Task: estimate the TASK result for interstitial H near the interface of Al2O3 on cation-terminated In0.5Ga0.5As(001) (0.4 Å into the amorphous Al2O3 from interface 1, the upper cation-terminated (001) face of In0.5Ga0.5As against Al2O3, bonded to 1 O at charge +1, bonded to 1 In at charge -1) (remark: one site in one model; includes a wider rearrangement of the stack; not converged with the cell's size; the same calculation in HSE06 missed its lab check).
Answer: transition level above valence band of In0.5Ga0.5As (+1/-1) 0.75 eV